PBEsol0 predicts that TiCl4 (titanium(IV) chloride) in I-42m, no. 121 has a calculated VBM–CBM gap of 5.46 eV.

HSE06 predicts that Ga1 O3 Sc1 in R-3c, no. 167 (remark: without LO-TO splitting) has a highest phonon wavenumber at q = 0 (without LO–TO splitting) of 718 1/cm.